First-principles data

Q: What does r2SCAN+U give for La4FeGa3O12 (space group P-1) (T = 600 K)?
A: The a-axis lattice thermal conductivity is 2.8 W/m·K, the lattice thermal conductivity κ_l in the b direction is 2.5 W/m·K and the lattice thermal conductivity κ_l in the c direction is 2.4 W/m·K.

Q: What does r2SCAN give for CuBSe2 (space group C2/m) (T = 300 K) (remark: metallic, and in good metals electrons carry most of the heat; the lattice part leaves out scattering by electrons, so may be too high)?
A: The a-axis lattice thermal conductivity is 2.2 W/m·K, the lattice thermal conductivity κ_l in the b direction is 1.4 W/m·K and the lattice thermal conductivity κ_l in the c direction is 2.5 W/m·K.

Task: estimate the r2SCAN+rVV10 result for Sr3P2S8 (space group R-3c) (at 300 K).
Answer: lattice thermal conductivity κ_L 0.74 W/m·K, lattice thermal conductivity κ_l in the absence of isotopic disorder 0.74 W/m·K, κ_ph with boundary scattering for 100 nm grains 0.66 W/m·K, phonon thermal diffusivity 0.53 mm²/s, constant-volume heat capacity 1.40 MJ/(m³ K) and heat-capacity-weighted anharmonic linewidth (% of frequency) 4.4

Q: What does r2SCAN+rVV10 give for CdAs2 (space group P4_12_12) (T = 600 K)?
A: The a-axis lattice thermal conductivity is 1.9 W/m·K, the lattice thermal conductivity κ_l in the b direction is 1.9 W/m·K and the lattice thermal conductivity κ_l in the c direction is 1.8 W/m·K.

Task: estimate the r2SCAN result for BaGeIrO6 (space group P312) (T = 300 K).
Answer: lattice thermal conductivity κ_L 5.6 W/m·K, lattice thermal conductivity κ_l in the absence of isotopic disorder 5.6 W/m·K, κ_ph with boundary scattering for 100 nm grains 4.0 W/m·K, phonon thermal diffusivity 2.6 mm²/s, constant-volume heat capacity 2.14 MJ/(m³ K) and heat-capacity-weighted anharmonic linewidth (% of frequency) 1.5

Q: What does r2SCAN+U give for Sr2FePdO6 (space group R-3) (T = 300 K) (remark: These force constants put the top of the spectrum at 605 cm⁻¹, where frozen waves give 657, so the fit is doubtful; metallic, and in good metals electrons carry most of the heat; the lattice part leaves out scattering by electrons, so may be too high)?
A: The a-axis lattice thermal conductivity is 1.5 W/m·K, the lattice thermal conductivity κ_l in the b direction is 1.5 W/m·K and the lattice thermal conductivity κ_l in the c direction is 1.7 W/m·K.

Q: What does r2SCAN give for AgScHfS4 (space group Imma) (T = 300 K)?
A: The lattice thermal conductivity κ_L is 2.6 W/m·K, the lattice thermal conductivity κ_l in the absence of isotopic disorder is 2.6 W/m·K, the κ_ph with boundary scattering for 100 nm grains is 1.7 W/m·K, the phonon thermal diffusivity is 1.5 mm²/s, the constant-volume heat capacity is 1.73 MJ/(m³ K) and the heat-capacity-weighted anharmonic linewidth (% of frequency) is 2.5.

Task: estimate the r2SCAN+U result for BaMn(PO4)F2 (space group P2_1/c) (T = 300 K).
Answer: lattice thermal conductivity κ_L 1.4 W/m·K, lattice thermal conductivity κ_l in the absence of isotopic disorder 1.4 W/m·K, κ_ph with boundary scattering for 100 nm grains 1.3 W/m·K, phonon thermal diffusivity 0.60 mm²/s, constant-volume heat capacity 2.32 MJ/(m³ K) and heat-capacity-weighted anharmonic linewidth (% of frequency) 3.8